DFT results

Compound & Symmetry & Case & Theory & Result \\
\hline
MoTiS2Te2 & P-6m2 & +1.5% biaxial (0001) strain at constant perpendicular cell length & DFT (LDA) & density of states N(E) averaged over approximately E_F ± 0.2 eV 0.681 states/eV per atom; energy difference ΔE with respect to the unstrained lattice 3.839 meV per atom; half-trace of the in-plane stress tensor (compression negative) 1.876 GPa \\
WVO4 & Cmmm & +2.4% uniaxial strain along [100] & WC & density of states N(E) averaged over approximately E_F ± 0.2 eV 0.509 states/eV per atom; electron spin polarization in an energy window around E_F 20.22 %; max. atomic spin moment m_s 1.368 μB; energy difference ΔE with respect to the unstrained lattice 9.941 meV per atom; axial stress under uniaxial loading (tensile positive) 12.40 GPa \\
GaPbAg4La2 & R-3m & [1-100], [0001] shear strain component = +1.8% & DFT (LDA) & density of states N(E) averaged over approximately E_F ± 0.2 eV 0.302 states/eV per atom; energy difference ΔE with respect to the unstrained lattice 0.046 meV per atom; shear stress σ_s 0.097 GPa \\
SnHfS4 & P-4m2 & - & DFT-PBEsol & density of states N(E) averaged over approximately E_F ± 0.2 eV 0.110 states/eV per atom \\